KSnSb (P6_3mc, #186), temperature: 600, bands: hse06, carriers: electrons, doping: 19 by strained cells' levels (r²SCAN, without spin-orbit coupling) => electron deformation potential 2.3 eV